Mn3Fe2Co2 [R3m, rhombohedral] | r2SCAN (remark: doubtful: a missing or small moment may come from starting with too little spin, or none) | heat of formation: 0.54 eV atom⁻¹